Simulation summary

compound & symmetry & case & theory & surface energy γ [J/m2] \\
\hline
(013) Bi$_{2}$Au$_{2}$Cs surface & P2$_{1}$/m, monoclinic & - & r²SCAN+rVV10 & 0.48 \\
(102) GaLiS$_{2}$ surface & I$\bar{4}$2d, tetragonal & - & r²SCAN+rVV10 & 0.74 \\
(111) Ti$_{5}$Ge$_{4}$ surface & Pnma, orthorhombic & - & r²SCAN & 1.84 \\
(001) Sb$_{3}$Te$_{2}$Se$_{2}$ surface & C2/m, monoclinic & - & r²SCAN+rVV10 & 0.28 \\
(102) HgMgSi$_{2}$As$_{4}$ surface & I$\bar{4}$, tetragonal & - & r²SCAN & 0.66 \\
(10$\bar{1}$1) hexagonal RuZrAs surface & - & - & r²SCAN & 1.70 \\
YBO3 & Cmcm & (110) surface & r²SCAN & 0.80 \\
(0001) TmNaTe$_{2}$ surface & R$\bar{3}$m, rhombohedral & - & r²SCAN+rVV10 & 0.49 \\